First-principles data

Q: What does HSE06 hybrid DFT give for Hg₄SeS₂Te (Pm)?
A: The energy of mixing from Hg4S3Te and Hg4Se3Te in the Amm2 structure is 4.537 meV/atom.

Q: What does DFT-LDA give for Hg₄Se₂STe (Amm2)?
A: The energy of mixing from Hg4S3Te and Hg4Se3Te in the Amm2 structure is 4.591 meV/atom.